CoFe, slab model of the (11-20) surface, roughly 9 Å in thickness, outermost Fe sites occupied by Ti | DFT-PBE (remark: doubtful: the cells may differ in a second way, such as a distortion that only some of them made, so their differences needn't come from the stated change) | mean nearest-neighbor separation 2.382 Å | vertical height h between the lowest and highest atoms 8.475 Å | distance from a substituent to the closest unsubstituted atom of the slab 2.422 Å
alpha-cristobalite SiO2, (1 0 0) surface plane, d_slab = 7.5 Å | DFT-PBEsol | calculated band gap Eg 5.50 eV; vs experimental value: bulk SiO2 (amorphous, fused silica): band gap 9.0 eV (298 K)
rhombohedral Ge3Sn3N8 [R-3m, No. 166] | PBE+D3(BJ) | electron effective mass m* 0.10 m0
orthorhombic Ge2SSe [Pmn21, No. 31] | rev-vdW-DF2 | unit-cell parameter a 3.779 Å | cell length b 10.79 Å | c-axis length 4.377 Å
HfZrC [Pmn21], W substituting for Hf, 1 in 8 | optB86b-vdW (remark: doubtful: it includes the strain energy of another functional's geometry) | substitutional energy 0.78 eV
wurtzite CdO, (11-20) surface plane, d_slab = 3.6 Å | DFT-PBEsol | electron affinity χ 4.49 eV
HfTiSi2 [Pmn21] | DFT (LDA) | average DOS within approximately ±0.2 eV of the Fermi level 0.274 states/eV per atom
orthorhombic ZrTiSi2 [Pmn21, No. 31], (1 0 0) surface plane, d_slab = 3.7 Å | DFT-PBE | average DOS within approximately ±0.2 eV of the Fermi level 0.732 states/eV per atom
rhombohedral In2CS [R3m, No. 160] | PET-OMAD-S (machine-learned potential) | wavenumber of the lowest-lying optical phonon at the Brillouin zone centre (negative if imaginary) 65.51 cm-1
3R-MoSSe, ultrathin sheet, layer number N = 1 | SevenNet-0+D3(BJ) (machine-learned potential) | formation energy per atom -0.79 eV per atom
AlGa3P4 [P-43m] | DFT-PBEsol | εs 12.1
Mo, (0 0 1) surface plane, d_slab = 4.7 Å | DFT-PBE | work function Φ 3.99 eV; vs experimental value: work function 4.4 eV (single crystal, (001) face)
Li2AuAlAs2 [R3m], (11-20) surface, 8.5 Å film | DFT-PBEsol | mean nearest-neighbor separation 2.502 Å | distance between the top and bottom atomic planes of the slab 7.423 Å | closest atom–atom distance 2.415 Å
SnBiSbTe4 [R3m], neutral Te vacancy (next to 3 Sb and 3 Sn), 28-atom cell, from the pure elements | PET-OMat-S (machine-learned potential) (remark: doubtful: it includes the strain energy of another functional's geometry) | energy of formation 1.73 eV
trigonal HgZnS2 [P3m1, No. 156], neutral antisite Hg on the Zn sublattice (site 2 of 3), vs. pure elements, 36 atoms/cell | PET-OMat-S (machine-learned potential) | energy of formation 1.27 eV
trigonal TaWSSe3 [P3m1, No. 156], neutral Ta vacancy defect, vs. pure elements, 24 atoms/cell | PBE+D3(BJ) | energy of formation 3.77 eV
AlMo [Cmmm] | DFT-PBE | unit-cell parameter a 3.313 Å | cell length b 4.332 Å | c-axis length 4.270 Å | D_calc 6.662 g/cm^3 | mean nearest-neighbor separation 2.702 Å | closest atom–atom distance 2.702 Å
half-Heusler LiZnAs [F-43m, No. 216] | DFT-PBE | atomic volume 17.7 Å^3/atom
orthorhombic Sn2GeSiO8 [Pmmm, No. 47] | DFT-PBE | mean bond length at the Sn site for 6-fold coordination 2.066 Å
WS2 [P63/mmc], sheet, 1 layer | MACE-MPA-0+D3(BJ) (machine-learned potential) | cleaving energy 0.54 J m⁻²
monoclinic HfTe2 [C2/m, No. 12] | PBE+D3(BJ) | D_calc 8.395 g/cm^3 | mean nearest-neighbor separation 2.869 Å | mean bond length at the Hf site for 6-fold coordination 2.870 Å
orthorhombic FeCoB2 [Pmn21, No. 31], (1 0 0) surface plane, d_slab = 9.0 Å | DFT-PBEsol | surface energy per unit area 3.41 J m⁻²
hexagonal Li2AgP [P63/mmc, No. 194], (0001) surface plane, d_slab = 11.5 Å | DFT-PBE | average DOS within approximately ±0.2 eV of the Fermi level 0.069 states/eV per atom
YScIn2N4 [C2/m], (010) surface, 6.7 Å film | DFT-PBE | IP 4.07 eV
Janus SnSSe, ultrathin sheet, 3-layer-thick film | HSE06@PBE | calculated Eg (direct) 1.715 eV
TaWN2 [P-6m2] | DFT-PBEsol | average DOS within approximately ±0.4 eV of the Fermi level 0.386 states/eV per atom
Ir2PtNiSi4 [Pm], Au substituting for Ir (next to 2 Ir, 2 Ni and 6 Si), 1 in 8 | DFT-PBEsol | unit-cell parameter a 5.359 Å | cell length b 3.498 Å | c-axis length 5.966 Å | mean dopant-site bond length (CN = 10) 2.630 Å | relative variation of the volume per atom 0.600 %
monoclinic Ta2Nb2TiC5 [Cm, No. 8], neutral C vacancy defect (site 1 of 5), vs. pure elements, 30 atoms/cell | PET-OMat-S (machine-learned potential) | energy of formation 0.28 eV
rhombohedral GaAlO3 [R3c, No. 161], (11-20) surface plane, d_slab = 4.9 Å | DFT-PBE (remark: doubtful: it includes the strain energy of another functional's geometry) | surface energy per unit area 1.68 J m⁻²
rhombohedral SiSn [R-3m, No. 166], (0001) surface plane, 6.9 Å thick hydrogen-passivated film | DFT (LDA) | electron affinity χ 4.11 eV
Ca3GaAl2Sb [Imm2], (100) surface, 10.8 Å film | DFT-PBE | average DOS within approximately ±0.2 eV of the Fermi level 0.445 states/eV per atom
monoclinic TaMoPt4Si6 [Pm, No. 6] | SCAN | average DOS within approximately ±0.4 eV of the Fermi level 0.217 states/eV per atom